Calculated properties

single adatom of Ir on a one-layer-thick MoTe2 sheet by r²SCAN+rVV10 => distance to the nearest Te atom (at its lowest site) 2.48 Å, height above the clean surface's outermost atom (at its lowest site) 1.10 Å, Bader charge (at its lowest site) -0.51 e, magnitude of its Hirshfeld spin moment (at its lowest site) 0.46 μB